gaseous RuF3 (name: ruthenium trifluoride) was studied in r2SCAN-D4//ωB97X-D3(BJ), where its electronic energy of the S = 1/2 state relative to the S = 3/2 state equals 0.55 eV.
gaseous Nb(NEt2)3⁻ (quartet, anion of: tris(diethylamido)niobium) was studied in B2GP-PLYP-D3(BJ)//ωB97X-D3(BJ), where its electronic energy of the S = 1/2 state relative to the S = 3/2 state equals 0.32 eV.
Within B2GP-PLYP-D3(BJ)//ωB97X-D3(BJ), gaseous MoCl3(NEt2)⁻ (quartet, anion of: trichloro(diethylamido)molybdenum) is found to have an electronic energy of the S = 1/2 state relative to the S = 3/2 state of 0.51 eV.
Within r2SCAN-D4//ωB97X-D3(BJ), gaseous Ta(NEt2)⁺ (quartet, rearranged, cation of: (diethylamido)tantalum) (remark: the doublet is spin-contaminated, so the true gap may differ much; a ground state's spin is unsure) is found to have an electronic energy of the S = 1/2 state relative to the S = 3/2 state of 0.23 eV.
Within ωB97M-V//ωB97X-D3(BJ), gaseous NbF⁺ (quartet, cation of: niobium monofluoride) (remark: the doublet is spin-contaminated, so the true gap may differ much) is found to have an electronic energy of the S = 1/2 state relative to the S = 3/2 state of 0.58 eV.
gaseous IrF3⁻ (quartet, anion of: iridium trifluoride) was studied in PBE0-D3(BJ)//ωB97X-D3(BJ) (remark: a ground state's spin is unsure), where its electronic energy of the S = 1/2 state relative to the S = 3/2 state equals 0.14 eV.
gaseous Mo(EtCp)2⁺ (quartet, cation of: bis(ethylcyclopentadienyl)molybdenum) was studied in ωB97M-V//ωB97X-D3(BJ), where its electronic energy of the S = 1/2 state relative to the S = 3/2 state equals 0.29 eV.
Within B2GP-PLYP-D3(BJ)//ωB97X-D3(BJ), gaseous IrOF3⁻ (quartet, anion of: trifluorooxoiridium) (remark: a ground state's spin is unsure) is found to have an electronic energy of the S = 1/2 state relative to the S = 3/2 state of -0.24 eV.
gaseous Co(NH2)(chd)⁻ (quartet, anion of: amido(1,3-cyclohexadiene)cobalt) was studied in ωB97M-V//ωB97X-D3(BJ) (remark: the doublet is spin-contaminated, so the true gap may differ much; a ground state's spin is unsure), where its electronic energy of the S = 1/2 state relative to the S = 3/2 state equals 0.01 eV.
gaseous WF2Cl (name: chlorodifluorotungsten) was studied in ωB97M-V//ωB97X-D3(BJ) (remark: the doublet is spin-contaminated, so the true gap may differ much), where its electronic energy of the S = 1/2 state relative to the S = 3/2 state equals 0.16 eV.
Within ωB97M-V//ωB97X-D3(BJ), gaseous TaCl2 (name: tantalum dichloride) (remark: the doublet is spin-contaminated, so the true gap may differ much; a ground state's spin is unsure) is found to have an electronic energy of the S = 1/2 state relative to the S = 3/2 state of -0.03 eV.
Within B2GP-PLYP-D3(BJ)//ωB97X-D3(BJ), gaseous FeCpCl(CO)⁻ (quartet, anion of: carbonylchloro(cyclopentadienyl)iron) (remark: a ground state's spin is unsure; spin-contaminated) is found to have an electronic energy of the S = 1/2 state relative to the S = 3/2 state of 0.03 eV.